Simulation summary

Within RPBE//r2SCAN+rVV10, the reaction PH2C(CH3)3(g) → PH2* + C(CH3)3* (dissociative adsorption; the two halves go to the two atoms of one dimer) at whichever two nearby dimer atoms give the lowest path (bare Si and bare Si) on bare silicon (001) wafer surface, 2×1 reconstructed (in-plane supercell area 2.36 nm²) (remark: not checked against measurements) is found to have an adsorption energy before reaction (negative if bound) of -0.85 eV and an energy of the product relative to the separated reactants of -1.59 eV. Within r2SCAN+rVV10, the etch step (*O)2(*S)SiF + HCl(g) → (*O)2SiClF + *SH (HCl breaking the Si-S back bond; S in place of one of the site's O neighbours) on α-cristobalite SiO2(101) with 4.9 single silanols per nm² (1.63 nm² cell) (remark: not checked against measurements) is found to have a reactant adsorption energy (negative if bound) of -0.31 eV and an E(product) − E(separated reactants) of 0.58 eV. Within RPBE//r2SCAN+rVV10, the etch step (*Ge)GeF3 + HF(g) → *GeH + GeF4(g) (HF breaking the last Ge-Ge back bond; once the site has reacted with 2 HF) on Si0.5Ge0.5(100)-(2×1) slab with every dimer atom bonded to a single H (1.22 nm² slab cell) (remark: not checked against measurements; one random arrangement of the alloy) is found to have an adsorption energy before reaction (negative if bound) of -0.13 eV, a reaction energy from the separated reactants to the separated products of -0.06 eV, an energy of reaction from the isolated reactants to the adsorbed products, without desorption of 0.20 eV and a reaction energy of the product desorption step of -0.26 eV.